DFT results

Q: What does DFT (r2SCAN) give for sigma-9 (114)[1-10] symmetric tilt grain boundary in bcc W containing Re (lowest-energy site, one solute atom per 0.85 nm²)?
A: The nearest W neighbour distance from the Re solute is 2.57 Å, the Bader charge of the rhenium solute is -0.93 e and the site volume of the Re solute from Voronoi tessellation is 15.3 Å^3.